First-principles data

formula, space group, system, theory, result
HfNi, Pnma, -, r²SCAN, "spin polarisation of the current, negative for the minority spin 0.00 %; lowest plasma frequency of any direction 3.11 eV; highest plasma frequency of any direction 3.59 eV; resistivity times mean free path 16.3 10⁻¹⁶ Ω m²; resistivity times mean free path, along the best axis 13.9 10⁻¹⁶ Ω m²; resistivity times mean free path, along the worst axis 19.4 10⁻¹⁶ Ω m²"
monoclinic Rb3Al11O18 (rubidium aluminum oxide), P2_1/m, -, r²SCAN+rVV10, volume 11.9 Å³/atom
trigonal Cu4Sn3Sb (copper tin antimonide), P3m1, -, r²SCAN+rVV10, volume 18.8 Å³/atom
tetragonal ordered Mg0.8Hg0.2S, I-4, P(S) center, "the study of a defect (r²SCAN, against HSE06's band edges)", "defect's formation energy in mid-gap, under the growth that favours it 2.67 eV"
cubic Mn-Co-Ni-Al compound Mn8CoNi3Al4 (1 1 0) surface, P-43m, -, r²SCAN, surface energy 1.82 J/m2
monoclinic BaZn3O4 (barium zinc oxide), P2_1/m, -, r²SCAN+rVV10, volume 15.3 Å³/atom
rhombohedral C28GeHf35Sb10Sn3Tl, R3, -, r²SCAN, volume 17.8 Å³/atom
orthorhombic La3InTe2 (lanthanum indium telluride), Cmcm, (1 0 1) face, r²SCAN+rVV10, work function 3.04 eV
orthorhombic LaBiAl2O6 (lanthanum bismuth aluminum oxide), Cmc2_1, -, DD-RSH-CAM with spin-orbit coupling, theoretical excess of the least direct gap over the band gap by DD-RSH-CAM 0.04 eV
orthorhombic LaYSe3 (lanthanum yttrium selenide), Fddd, -, r²SCAN+rVV10, theoretical least direct gap 1.88 eV
Be2In3Al2Si2N9, Pna21, -, HSE, theoretical least direct gap 3.84 eV; theoretical band gap with spin-orbit coupling 3.73 eV
orthorhombic CuTa2Se4 (copper tantalum selenide), Pmn2_1, -, r²SCAN, volume 20.5 Å³/atom
orthorhombic LiCl·H2O (1 1 0) surface, Cmcm, -, r²SCAN+rVV10, surface energy 0.17 J/m2
tetragonal Pd-Sn compound Pd4Sn (1 0 0) surface, I4/m, -, r²SCAN, work function 4.62 eV
monoclinic GeO6PbTi, P2_1/c, -, HSE, theoretical band gap 3.07 eV
LiCu5Pt6O12, P2/m, (21-1) surface, r²SCAN, adsorption energy of H2O by r2SCAN -1.39 eV; adsorption energy of NH3 by r2SCAN -2.20 eV; adsorption energy of H2O less that of NH3 by r2SCAN 0.81 eV